Simulation summary

With r2SCAN+SOC, we obtain for Na substituting for Al (Na$_{\mathrm{Al}}$) (site 2 of 2) in D022 NbAl$_3$ (space group I4/mmm) (with 6.67% sodium) a density of states within about 0.4 eV of the Fermi level of 0.347 states/eV per atom.
Calculations on the (110) surface of tetragonal ScPt$_2$In (space group P4/mmm) (12.1 Å thin film) with LDA (remark: doubtful) yield a density of states within about 0.2 eV of the Fermi level of 0.468 states/eV per atom.
With PBEsol, we obtain for the (001) surface of monoclinic Cr$_2$Hf$_2$C$_3$ (space group C2/m) (9.7 Å thin film) a density of states within about 0.2 eV of the Fermi level of 0.634 states/eV per atom, a spin polarisation near the Fermi level of -13.71 % and a largest spin moment on one atom of 1.086 μB.
With AM05, we obtain for a neutral Li interstitial in AgTlSnF6 (space group P312) (27-atom cell) a net spin moment of the cell of 1 μB and a largest spin moment on one atom of 0.176 μB.
With r²SCAN, we obtain for triclinic Ag$_4$AlGa$_3$Se$_8$ (space group P1) a volume of 24.9 Å³/atom.
Calculations on Ir substituting for Ni (Ir$_{\mathrm{Ni}}$) in Cu3Au-type PtNi$_3$ (1-in-24 replacement) with LDA (VWN) yield a density of states within about 0.4 eV of the Fermi level of 1.659 states/eV per atom, a spin polarisation near the Fermi level of -36.51 %, a net spin moment of the cell of 15.59 μB and a largest spin moment on one atom of 0.706 μB.
With TASK, we obtain for F substituting for O (F$_{\mathrm{O}}$) (4-fold site) in monoclinic Y$_2$Zr$_2$O$_7$ (space group C2/m) (1-in-21 replacement) a calculated widest gap near the Fermi level of 4.231 eV and a calculated gap between filled and empty levels of 1.517 eV.
Calculations on Ta substituting for vanadium (Ta$_{\mathrm{V}}$) in monazite-type LaVO$_4$ (1-in-4 replacement) with PBEsol (remark: doubtful: two programs disagree under PBEsol) yield a substitution energy of -0.53 eV.
With r2SCAN+rVV10, we obtain for an ultrathin sheet of rhombohedral Ti$_2$PSe$_2$ (space group R$\bar{3}$m) (2L) a density of states within about 0.2 eV of the Fermi level of 0.387 states/eV per atom.
With PBEsol+DMFT, we obtain for the (001) surface of orthorhombic TiNiP (space group Pnma) (3.4 Å thin film) a largest lasting moment of a d shell in the paramagnet of 0.431 μB, a largest instantaneous moment of a d shell of 1.688 μB and a mass enhancement of the quasiparticles of 1.443.
With v2-sregTM, we obtain for As substituting for Se (As$_{\mathrm{Se}}$) (next to 1 Mo and 2 Ti) in a sheet of TiMoSe$_4$ (with 4.17% arsenic) a density of states within about 0.4 eV of the Fermi level of 0.558 states/eV per atom.
Calculations on Se substituting for Cu (Se$_{\mathrm{Cu}}$) in delafossite LaCuO$_2$ (space group R$\bar{3}$m) (1-in-8 replacement) with r²SCAN yield a net spin moment of the cell of 1 μB.